With r2SCAN meta-GGA, we obtain for NbCuZn₂ (Cmmm, No. 65) an a-axis length of 3.977 angstrom, a lattice constant b of 3.984 angstrom, a unit cell dimension c of 7.146 angstrom, a calculated density of 8.425 g/cm³, an average nearest-neighbor distance ⟨d_NN⟩ of 2.601 angstrom and an average nearest-neighbor distance around Cu (CN = 12) of 2.625 angstrom.